Simulation summary

When Hg2Zn3Se2STe2 (P1, #1) (59% unlike-species pairs, P1 ordering) is calculated with PBE0 (remark: doubtful: it includes the strain energy of another functional's geometry), the relative energy vs. the Cm ordering with 46% heteroatomic pairs is 1.443 meV per atom.